formula, symmetry, system, method, result
Ba2 Nb1 O6 Sc1, #38, "-4.5% (010) biaxial strain, out-of-plane dimension fixed", PET-OMat-S (machine-learned potential), energy relative to the unstrained structure 61.45 meV atom⁻¹; half-trace of the in-plane stress tensor (compression negative) -16.99 GPa
Cd2 Hg1 S4 Zn1, #6, +1.5% (001) biaxial strain, SevenNet-l3i5+D3(BJ) (machine-learned potential), energy relative to the unstrained structure 2.491 meV atom⁻¹; half-trace of the in-plane stress tensor (compression negative) 1.114 GPa
Ge2 Hf1 Ni2 Si2 Zr3, #8, -3% (010) biaxial strain, DFT-r2SCAN, energy relative to the unstrained structure 25.18 meV atom⁻¹; half-trace of the in-plane stress tensor (compression negative) -8.821 GPa
Ni1 Si1 V1, #62, +1.2% [001] uniaxial strain, MACE-MPA-0 (machine-learned potential), energy relative to the unstrained structure 1.035 meV atom⁻¹; applied uniaxial stress (σ > 0 for tension) 2.288 GPa